DFT results

AuBi2 in Pa-3, No. 205 by r2SCAN+rVV10 -> volume-normalized absorption cross section of a small nanosphere in water (400–700 nm) 11 μm²/μm³, volume-normalized absorption cross section of a small nanosphere in water (700–1350 nm) 3.0 μm²/μm³
PbMnBr6 in P-31m, No. 162 by r2SCAN+U+rVV10 -> formation enthalpy -0.70 eV per atom